Simulation summary

Calculations on the reaction 1/2 S2(g) → S(surface) on originally adsorbate-free Si(100) with buckled dimer rows in p(2×2) order, with 6.8 S nm⁻² added by adsorption (1.18 nm² slab cell) with HSE06//r2SCAN+rVV10 (remark: r2SCAN+rVV10 missed its lab check on metals; a rebuilt layer, which a real surface needn't reach) yield a mean reaction energy (from zero up to this coverage) of -2.35 eV and a mean reaction energy (from 3.4 per nm² up to this coverage) of -2.40 eV.